- tetragonal LiInO (P4/mmm, #123), fluorine substituting for oxygen, 1 of 8 replaced: DFT (PBE) energy of substitution -2.1 eV
- tetragonal Co$_2$CeSi$_2$ (I4/mmm, #139), barium substituting for cerium, 1 of 5 replaced: DFT (r2SCAN) energy of substitution 2.8 eV
- monoclinic PdPtGeSi (Pm, #6), iron substituting for platinum (site 2 of 2), 1 of 8 replaced: DFT (PBEsol) energy of substitution 0.5 eV
- zinc-blende silicon carbide, phosphorus substituting for carbon, 1 of 27 replaced: DFT (PBE) (remark: doubtful: it includes the strain energy of another functional's geometry) energy of substitution 2.1 eV
- monoclinic ordered Hf$_{0.2}$Zr$_{0.4}$Ti$_{0.4}$N (Cm, #8), carbon substituting for nitrogen (next to 1 Hf, 1 Ti and 4 Zr), 1 of 15 replaced: DFT (PBE) (remark: doubtful: it includes the strain energy of another functional's geometry) energy of substitution 1.6 eV
- rhombohedral GaBP$_2$ (R3m, #160), cadmium substituting for gallium, 1 of 7 replaced: rev-vdW-DF2 energy of substitution 1.8 eV
- cubic potassium hexachlorotungstate(IV) (Fm$\bar{3}$m, #225), thallium substituting for potassium, 1 of 8 replaced: DFT (PBE) energy of substitution 1.9 eV
- wurtzite AlN (P63mc), Sn substituting for Al, 1 in 24: DFT (PBE) (remark: doubtful: it includes the strain energy of another functional's geometry) energy of substitution 5.5 eV
- rock-salt HfC (Fm-3m), Ge substituting for C, 1 in 16: DFT (PBEsol) energy of substitution 3.2 eV
- hexagonal MoTiTe$_4$ (P$\bar{6}$m2, #187), bismuth substituting for tellurium (next to 3 Ti), 1 of 16 replaced: DFT (LDA) (remark: doubtful: it includes the strain energy of another functional's geometry) energy of substitution 1.2 eV
- trigonal ordered Ga$_{2.5}$Al$_{0.5}$N$_2$As (P3m1, #156), carbon substituting for nitrogen (site 2 of 4), 1 of 12 replaced: BLYP+D3 (remark: doubtful: it includes the strain energy of another functional's geometry) energy of substitution 0.9 eV
- montroydite (mercuric oxide), fluorine substituting for oxygen, 1 of 16 replaced: PBE+D3(BJ) energy of substitution -0.8 eV
- α-quartz silica (P3$_2$21, #154), nitrogen substituting for oxygen, 1 of 18 replaced: DFT (r2SCAN) (remark: doubtful: it includes the strain energy of another functional's geometry) energy of substitution 5.2 eV
- Ga3AsSb2 (I-4m2), Se substituting for As, 1 in 5: DFT (r2SCAN) energy of substitution 0.3 eV
- trigonal ZnCd$_2$S$_3$ (P3m1, #156), magnesium substituting for cadmium (site 1 of 2), 1 of 8 replaced: PET-OMat-S (machine-learned potential) energy of substitution -1.6 eV
- trigonal ordered In$_{0.5}$Ga$_{0.5}$Se$_{0.5}$Te$_{0.5}$ (P3m1, #156), germanium substituting for gallium (next to 1 In and 3 Te), 1 of 8 replaced: PBE+D3(BJ) energy of substitution 1.1 eV
- In2SeS (R3m), As substituting for S, 1 in 7: PBE+D3(BJ) energy of substitution 1.7 eV
- monoclinic SnZrSSe$_3$ (Cm, #8), tantalum substituting for zirconium (site 2 of 2), 1 of 6 replaced: DFT (PBE) (remark: doubtful: it includes the strain energy of another functional's geometry) energy of substitution 2.0 eV
- rhombohedral ordered SnS$_{1.75}$Se$_{0.25}$ (R3m, #160), gallium substituting for tin (next to 6 S), 1 of 8 replaced: DFT (PBE) energy of substitution 0.8 eV
- rhombohedral Ge$_3$C (R3m, #160), aluminum substituting for germanium (next to 3 C), 1 of 21 replaced: DFT (PBE) (remark: doubtful: it includes the strain energy of another functional's geometry) energy of substitution -1.6 eV
- vacancy-ordered double perovskite rubidium hexabromostannate, potassium substituting for rubidium, 1 of 8 replaced: DFT (r2SCAN) energy of substitution 0.2 eV
- monoclinic Mg$_2$C$_2$O$_3$Se$_3$ (C2, #5), nitrogen substituting for oxygen (3-fold site), 1 of 9 replaced: DFT (PBE) energy of substitution 3.3 eV
- orthorhombic Nb$_2$CN (Imm2, #44), chlorine substituting for nitrogen, 1 of 8 replaced: MACE-MPA-0 (machine-learned potential) energy of substitution 2.5 eV
- orthorhombic ordered Ag$_2$S$_{0.5}$Se$_{0.5}$ (Amm2, #38), antimony substituting for sulfur, 1 of 4 replaced: PBE+D3(BJ) (remark: doubtful: it includes the strain energy of another functional's geometry) energy of substitution 1.5 eV
- trigonal MoW$_2$NbS$_8$ (P3m1, #156), bismuth substituting for tungsten (site 1 of 2), 1 of 6 replaced: PET-MAD-S 1.6 (machine-learned potential) (remark: doubtful: it includes the strain energy of another functional's geometry) energy of substitution 5.1 eV
- cubic AlAuFeMn (F$\bar{4}$3m, #216), cobalt substituting for gold, 1 of 8 replaced: DFT (r2SCAN) (remark: doubtful: it includes the strain energy of another functional's geometry) energy of substitution 0.2 eV
- SnMo$_6$S$_8$ Chevrel phase, chlorine substituting for sulfur (3-fold site), 1 of 16 replaced: DFT (PBE) energy of substitution -0.2 eV
- WMoCuAl5 (#123), Ni_Cu, 1-in-4 replacement: SevenNet-0 (machine-learned potential) energy of substitution -0.3 eV
- monoclinic ordered Zr$_{0.25}$Ti$_{0.75}$O$_2$ (Pm, #6), vanadium substituting for titanium (site 1 of 3), 1 of 6 replaced: DFT (PBE) (remark: doubtful: it includes the strain energy of another functional's geometry) energy of substitution 2.3 eV
- In2GaP2As (P3m1), Ge substituting for As, 1 in 4: DFT (PBE) (remark: doubtful) energy of substitution 1.2 eV
- c-boron nitride, oxygen substituting for nitrogen, 1 of 27 replaced: r²SCAN+D4 (remark: doubtful: it includes the strain energy of another functional's geometry) energy of substitution 2.5 eV
- trigonal Al$_2$V$_3$TiC$_2$ (P3m1, #156), cadmium substituting for aluminum (next to 6 Al and 6 V), 1 of 8 replaced: DFT (PBEsol) energy of substitution 1.0 eV